Simulation summary

When atomic F adsorbed on α-cristobalite SiO2(101) with 4.9 Si-H per nm² (surface concentration 0.61E14 cm-2) is calculated with rev-vdW-DF2//r2SCAN+rVV10 (remark: not checked against measurements; at best metastable, as a reacted form is lower in r2SCAN+rVV10; a bond of the surface opens), the E_ads (negative for stable adsorption) is -1.07 eV and the energy of adsorption from half an isolated F2 molecule is 0.11 eV.